Calculated properties

compound; symmetry; case; functional; volume per atom [Å3/atom]
trigonal YbReMnSb2; P3m1; under 2 GPa pressure; MS2; 21.5